{"formula": "tetragonal Sc4MgZn5", "sg": "P4/mmm", "xc": "DFT (r2SCAN)", "n(Sc 3d) per atom summed over filled states": 2.2, "mean energy of the filled scandium 3d states measured from the Fermi level [eV]": -1.63, "n(Zn 3d) per atom summed over filled states": 9.9, "mean energy of the filled zinc 3d states measured from the Fermi level [eV]": -7.36}
{"formula": "CaLaCu3", "sg": "Cmcm", "xc": "DFT (r2SCAN)", "worst-axis ρ0λ [×10⁻¹⁶ Ω m²]": 22.1}